GaNi2Cd (P4/mmm, No. 123) by LDA (remark: doubtful: it includes the strain energy of another functional's geometry) → formation energy -0.24 eV/atom
Ti5Te (C2/m, No. 12), on the lattice of Zr5Te by rev-vdW-DF2 → density of states within about 0.2 eV of the Fermi level 1.553 states/eV per atom
NiAs-type barium monoxide, -3% biaxial strain in the (11-20) plane, other dimensions held by r2SCAN → energy relative to the unstrained cell 21.87 meV/atom, mean in-plane stress, positive in tension -6.035 GPa
TaZr2Si6 (C222, No. 21) by r2SCAN → phonon-limited resistivity at 300 K 16.2 μΩ cm
InPdAu2Sb (P3m1, No. 156) by PET-OMat-S (machine-learned potential) → lowest optical phonon at the zone centre (negative if imaginary) 62.56 cm⁻¹
Hg3Sb2AsP3 (P31m, No. 157) by r2SCAN+D3(BJ) → highest zone-centre vibration of the computed cell 386.4 cm⁻¹, energy of mixing from HgAsP and HgSbP in the P3m1 structure 3.588 meV/atom
rhombohedral aluminum trifluoride by PBEsol → elastic constant C44 73.94 GPa, highest zone-centre vibration of the computed cell 694.1 cm⁻¹, Poisson's ratio (Hill average) -0.006, longitudinal speed of sound in a polycrystal 6.276 km/s, transverse speed of sound in a polycrystal 4.451 km/s, elastic Debye temperature 645.0 K
Al6AuAg3Sr2 (P-6m2, No. 187) by PET-OMAD-S (machine-learned potential) → transverse speed of sound in a polycrystal 2.676 km/s, elastic Debye temperature 328.1 K